First-principles data

Within rev-vdW-DF2, ordered Sn0.5Si0.5C (space group #187) (cell parameters taken from GeSiC2) (remark: without LO-TO splitting) is found to have a highest Γ-point phonon frequency of 1125 cm^-1.